DFT results

## orthorhombic niobium oxytrifluoride (Cmcm, orthorhombic), calculated at 300 K
r²SCAN+rVV10 results
3rd-order/2nd-order force ratio in percent for thermal displacements with classical statistics: 16
Γ_4ph as a percentage of Γ_total for heat-carrying phonons: 21
percentage contribution of tunneling to thermal conductivity: 13